Computed values

r2SCAN with hybrid band edges predicts that a 4H-SiC channel with an a-Hf0.6Sc0.4O1.8 dielectric (remark: a learned potential made the glass) has a hole barrier height of 2.286 eV.